Calculated properties

When C17H16O4S (Cc) is calculated with HSE06, the calculated min. direct gap is 4.44 eV and the calculated band gap with SOC is 4.42 eV.